Computed values

PBE predicts that cubic calcium stannate has a calculated Eg (direct) of 2.361 eV. PET-OMAD-S+D3(BJ) (machine-learned potential) predicts that Cs2LiInCl6 (#225) has a lowest optical phonon frequency at Γ (imaginary shown as negative) of 55.64 cm-1.